First-principles data

formula	symmetry	system	functional	remark	result
InGaZnO4 with an amorphous structure	-	O atom (bonded to 1 In, 2 Ga and 1 Zn at 1.87 to 2.17 Å), defect-free, quenched sample 4	LAK on r2SCAN geometries	such values missed their lab check; a learned potential made the glass	quadrupole coupling C_Q of ¹⁷O 3.29 MHz
alpha-aluminium oxide	R-3c	(H_i + Mg_Al) complex, charge 0, atom: Mg with 6 O at 1.87 to 2.22 Å and 1 H at 1.97 Å, part of the defect	HSE06 ΔSCF on r2SCAN geometries	such values missed their lab check, which had only other elements; the frozen core may make Mg's shifts 10 to 20% too large	core-level Mg 2p binding-energy shift (relative to Mg on Al's site at charge -1) 0.77 eV